Simulation summary

r2SCAN gives orthorhombic FeB2 [Pnma, No. 62] ((010) in-plane biaxial strain of +2%, no out-of-plane cell relaxation) an average nearest-neighbour interatomic distance of 1.836 Å, a shortest B–neighbor distance in the first coordination shell of 1.738 Å and a maximum first-shell bond length around boron of 2.264 Å.
PBE gives trigonal SnSi2 [P3m1, No. 156] (at the lattice parameters of GeSi2) an average nearest-neighbour interatomic distance of 2.363 Å and a ⟨dNN⟩ (Sn site, 4-fold coordination) of 2.452 Å.
LDA gives orthorhombic BaCaHf2O6 [Amm2, No. 38] (at the lattice parameters of BaSrHf2O6) an average nearest-neighbour interatomic distance of 2.133 Å and a ⟨dNN⟩ (Ca site, 12-fold coordination) of 2.875 Å.
PBEsol predicts that hexagonal Y4As2Te3 [P-6m2, No. 187] (at the lattice parameters of Y4As2Se3) has an average nearest-neighbour interatomic distance of 2.849 Å and a ⟨dNN⟩ (Te site, 4-fold coordination) of 2.798 Å.
PBEsol gives trigonal InBAs2 [P3m1, No. 156] (at the lattice parameters of InBP2) an average nearest-neighbour interatomic distance of 2.146 Å and an average first-shell bond length around the As site of 2.109 Å.
r2SCAN predicts that anti-Ruddlesden-Popper Ba4Sb2O [I4/mmm] (+3% uniaxial strain along [110], other dimensions held) has an average nearest-neighbour interatomic distance of 3.052 Å, a shortest O–neighbor distance in the first coordination shell of 2.677 Å and a maximum first-shell bond length around oxygen of 2.677 Å.
r2SCAN gives orthorhombic Ti3Sn [Cmcm, No. 63] (under uniaxial strain of +2% in the [010] direction, other dimensions fixed) an average nearest-neighbour interatomic distance of 2.819 Å, a shortest Ti–neighbor distance in the first coordination shell of 2.768 Å and a maximum first-shell bond length around titanium of 3.120 Å.
PBE gives tetragonal FeAg [P4/mmm, No. 123] (at the lattice parameters of FePt) an average nearest-neighbour interatomic distance of 2.695 Å and a ⟨dNN⟩ (Ag site, 12-fold coordination) of 2.705 Å.